First-principles data

Within r²SCAN+rVV10, monoclinic C6H16Br2GeP2 (space group C2/c, No. 15) is found to have a mean Bader basin volume (Ge) of 25.3 Å³, a mean Bader basin volume (C) of 12.0 Å³, a mean Bader basin volume (P) of 11.4 Å³, a mean Bader basin volume (H) of 6.3 Å³ and a mean Bader basin volume (Br) of 38.8 Å³.

rhombohedral Ga3Ni4Mn (space group R-3m, No. 166) was studied in DFT-r2SCAN, where its interband ε2 (0.5 eV) equals 80, its interband ε2 (0.75 eV) equals 26, its interband ε2 (1 eV) equals 16, its interband ε2 (1.25 eV) equals 11, its interband ε2 (1.5 eV) equals 12 and its interband ε2 (2 eV) equals 11.

Within DFT-r2SCAN, cubic Ni16Ti7Sc6 (space group Fm-3m, No. 225) is found to have a mean Bader basin volume (Sc) of 12.0 Å³, a mean Bader basin volume (Ti) of 10.3 Å³ and a mean Bader basin volume (Ni) of 16.4 Å³.

monoclinic Sc5TeSe5 (space group C2/m, No. 12) was studied in DFT-r2SCAN, where its mean Bader charge (Sc) equals 1.66 e, its mean Bader charge (Te) equals -1.41 e and its mean Bader charge (Se) equals -1.37 e.

Within DFT-r2SCAN, tetragonal Ga2PdRh (space group P4/mmm, No. 123) is found to have a field gradient Vzz (Rh) of 2.83 ×10²¹ V/m², a field gradient's asymmetry (Rh) of 0.00, a field gradient Vzz (Pd) of 5.49 ×10²¹ V/m², a field gradient's asymmetry (Pd) of 0.00, a quadrupole coupling size (Pd) of 87.6 MHz and a highest NQR line (Pd) of 26.3 MHz.

orthorhombic La4SiBr6 (space group Pbam, No. 55) was studied in r²SCAN+rVV10, where its mean Bader basin volume (La) equals 24.0 Å³, its mean Bader basin volume (Si) equals 35.3 Å³ and its mean Bader basin volume (Br) equals 40.5 Å³.

Within DFT-HSE06, RbCoF4 (space group P-1) is found to have a calculated band gap of 4.1 eV.

Within DFT-r2SCAN, cubic Fe2CuSe4 (space group Fd-3m, No. 227) is found to have a mean Bader basin volume (Cu) of 14.8 Å³, a mean Bader basin volume (Fe) of 10.8 Å³ and a mean Bader basin volume (Se) of 25.2 Å³.